DFT results

Within r2SCAN+rVV10 with HSE06 band edges, Sn on Mo's site in 3R-MoS2 [R3m] is found to have an ε(2−/−) − Ev of 0.92 eV and an Ec − ε(2−/−) of 0.51 eV.
The reaction tBuCOOH → C5H9O* + O* + H* (in which further bonds part too; tBuCOOH = pivalic acid) on clean molybdenum (110) surface (cell footprint 1.12 nm²) was studied in r2SCAN+rVV10, where its O–H separation at the saddle point for the bond that breaks equals 1.26 Å, its lower limit of the transition-state imaginary frequency equals 1418 cm⁻¹ and its zero-point energy difference between the transition state and the separated reactants equals -0.24 eV.